First-principles data

Task: estimate the HSE12s result for MnCrPt6 (space group P4/mmm, No. 123) (remark: doubtful: it includes the strain energy of another functional's geometry).
Answer: ΔE_mix vs. Pm-3m MnPt3 and Pm-3m CrPt3 -9.867 meV/atom